According to r2SCAN meta-GGA, BiMg2O2(PO4) (Pnma) (at 600 K) has a third- to second-order force ratio F3/F2 in percent at classical thermal displacements of 19, a 4ph percentage of the scattering rate of heat-carrying modes of 25 and a coherence contribution to lattice thermal conductivity in percent of 34.